Simulation summary

crystal; system; method; result
hexagonal Laves phase Fe2Hf(10-10) slab; 12.6-Å-thick slab; r2SCAN+rVV10; "DOS within ~0.2 eV of E_F 0.611 states/eV per atom; electron spin polarization in an energy window around E_F -18.79 %; largest local spin magnetic moment μ_spin 2.980 Bohr magnetons"
ScAuZnAl; (110) film, about 9 Å thick, with Li for the outermost Zn; PBEsol; DOS within ~0.2 eV of E_F 0.584 states/eV per atom